First-principles data

adsorbed SiH<sub>3</sub>I on Si-terminated NiSi<sub>2</sub>(111) / r2SCAN+rVV10//rev-vdW-DF2 (remark: the same calculation in rev-vdW-DF2 missed its lab check on binding energies) / harmonic Gibbs free energy of adsorption at 10 Pa and 200 °C: 0.77 eV / harmonic Gibbs free energy of adsorption at 10 Pa and 300 °C: 1.00 eV / harmonic Gibbs free energy of adsorption at 10 Pa and 400 °C: 1.22 eV
alpha-silicon nitride, Mg<sub>Si</sub> defect, substitutional on Wyckoff letter c (multiplicity 6), nitrogen coordination number 4, mean neighbour distance 1.73 Å / HSE06 / full width at half maximum of the emission band at room temperature for electron capture at charge -1: 0.68 eV
amorphous InGaZnO4 (cooled at 3 K/ps), O atom (bonded to 2 In and 2 Zn; 3.67 Å from the defect) at interstitial H (charge -1; as a hydroxyl; nearest metals Ga at 2.3 Å, Zn at 2.5 Å, Zn at 2.6 Å, In at 3.0 Å and Zn at 3.1 Å) / LAK on r2SCAN geometries (remark: such values missed their lab check; a learned potential made the glass; it may ionize in a larger cell; metals trap two of the electrons, and in HSE06 such forms are almost never as stable as charge +1) / nuclear quadrupole coupling constant C_Q of ¹⁷O: -1.98 MHz
a-Nb<sub>2</sub>O<sub>5</sub>, one He atom, at one cell's limiting aperture, a ring window of 5 Nb and 5 O atoms, centered 2.15 Å from the closest atom of the undeformed glass, nearest contact He–O 2.26 Å / r2SCAN+rVV10 (remark: not checked against measurements; a learned potential made the glass) / percolation barrier for permeation through the glass, measured from the free gas: 0.33 eV / activation energy for diffusion, from the most stable site to the top of the easiest path through the glass: 0.36 eV / zero-point contribution to the permeation barrier: 0.05 eV
the reaction HCOOH* → COOH* + H* on Mo(110) precovered with 2.3 (Cp) per nm², 1.75 nm² cell / rev-vdW-DF2 / length of the breaking C-H bond in the transition state: 1.44 Å / imaginary frequency of the transition state (magnitude, rigid slab): 608 cm-1 / net atomic Bader charges summed over the adsorbate in the transition state: -1.05 e / ΔE<sub>ZPE</sub>‡ for the forward reaction: -0.12 eV
gas-phase dissociation AlCl3(NHMe2) → AlCl3 + HNMe2 / PBE0-D3(BJ)//ωB97X-D3(BJ) (remark: not checked against measurements) / energy required to break the bond at T = 0 K: 1.86 eV
AlCl3 adsorbed on GaN(10-10), with one F on each top Ga and one H on each top N, intact molecule, surface coverage 1.01 nm^-2 / ωB97M-V//r2SCAN+rVV10 (remark: not checked against measurements; counts from the monomer, though the vapour can be largely dimers; at best metastable, as a reacted form is lower in r2SCAN+rVV10) / adsorption energy E<sub>ads</sub> (negative = exothermic): -1.69 eV
gas-phase dissociative ionization e⁻ + NMe3 → CH2NMe2 + H⁺ + 2 e⁻, parent molecule: trimethylamine / CCSD(T)//ωB97X-D3(BJ) / minimum energy thermochemically required for the reaction at 0 K: 17.52 eV